CdBaGeSe4 (space group Ama2) by r2SCAN+rVV10 => volume 29.8 Å³/atom
RaH2Cl4 (space group Fddd) by r2SCAN+rVV10 shifted to the HSE06 gap => onset of direct absorption at 1 per μm 6.93 eV, calculated onset above band gap 0.08 eV, onset of direct absorption at 10 per μm 7.25 eV, direct absorption at 589 nm 0.00 per μm, efficiency of an ideal solar cell 0.5 μm thick by direct absorption 0.0 %